| Compound | Symmetry | Functional | Remark | Result |
|---|---|---|---|---|
| Mg2HgSn | Fm-3m | DFT-PBEsol | - | volume 22.0 Å³/atom |
| F<sub>8</sub>MgO<sub>2</sub>PV | Cm | SCAN | doubtful: it includes the strain energy of another functional's geometry | formation energy -2.90 eV/atom |